compound  space group  system  method  longitudinal elastic constant supplied to AMSET [GPa]
tetragonal PbTiO3  P4mm  -  strained cells' stresses (r²SCAN+U)  129
ZnAlSbTe  #160  -  strained cells' stresses (r²SCAN+rVV10)  92
Tl3VSe4  #217  -  strained cells' stresses (r²SCAN+rVV10)  40
In4S3  #58  temperature: 300, bands: hse06, carriers: holes, doping: 19  strained cells' stresses (r²SCAN+rVV10)  63